According to ωB97M-V//ωB97X-D3(BJ), the gas-phase dissociative ionization e⁻ + HfCp(NH2)3 → Hf(NH2)3⁺ + Cp + 2 e⁻ (remark: not checked against measurements) has an Eth (thermochemical, 0 K) of 10.17 eV.
At the r2SCAN level, an O atom (bonded to 3 Ga; 2.98 Å from the defect) at an O vacancy (charge 0; the missing O was bonded to 3 Ga; nearest metals Ga at 1.3 Å, Ga at 1.8 Å, Ga at 1.9 Å, Ga at 3.2 Å and Ga at 3.4 Å) in amorphous Ga2O3 (remark: such values missed their lab check; a learned potential made the glass; includes a lasting rearrangement of the glass) shows a ¹⁷O QCC (C_Q) of 6.12 MHz and an EFG tensor asymmetry of 0.42.
At the transition-state theory on ωB97M-V//r2SCAN+rVV10 level, Hf(NO3)4 adsorbed on NH2/NH3-terminated AlN(0001), with NH2 on 3/4 and NH3 on 1/4 of the topmost Al atoms (lateral cell area: 1.00 nm²) (remark: not checked against measurements; the adsorbed molecule has a nearly broken bond; the polar slab has an unscreened field) shows an Arrhenius parameter Ea of molecular desorption at 250 °C of 0.87 eV, a log10 k_des (k_des in s⁻¹) for desorption of the intact molecule at 150 °C of 9.4, a log10 k_des (k_des in s⁻¹) for desorption of the intact molecule at 250 °C of 11.4 and a log10 k_des (k_des in s⁻¹) for desorption of the intact molecule at 350 °C of 12.8.
According to LAK on r2SCAN geometries, an O atom (bonded to 1 In, 1 Ga and 2 Zn at 1.85 to 2.42 Å) in amorphous InGaZnO4 (cooled at 3 K/ps) (defect-free, quenched sample 3) (remark: such values missed their lab check; a learned potential made the glass; the sign means little, as η is near 1) has a ¹⁷O QCC (C_Q) of -2.33 MHz.